First-principles data

When the (110) face of Ca$_3$CuN$_2$O (P4/mmm, No. 123) (9.8 Å slab) is calculated with DFT (PBEsol), the surface energy is 0.7 J/m². We ran DFT-LDA on the (010) face of AlGa$_4$P$_3$Sb$_2$ (Cm, No. 8) (8.1 Å slab) (remark: doubtful: it includes the strain energy of another functional's geometry) and found that its surface energy is 0.8 J/m². We ran r2SCAN meta-GGA on the (100) face of LaO$_2$SbY (I4mm, No. 107) (7.8 Å slab) and found that its surface energy is 0.9 J/m². When the (010) face of AsSc$_3$Te$_2$ (C2/c, No. 15) (18.0 Å slab) is calculated with r2SCAN+SOC (remark: doubtful: it includes the strain energy of another functional's geometry), the surface energy is 1.2 J/m².